DFT results

At the r2SCAN-L level, monoclinic ordered SrSnSe1.5S0.5 (Cm, #8) (remark: doubtful: it includes the strain energy of another functional's geometry) shows a mixing enthalpy with respect to Cm SrSnS2 and Cm SrSnSe2 of -1.735 meV per atom.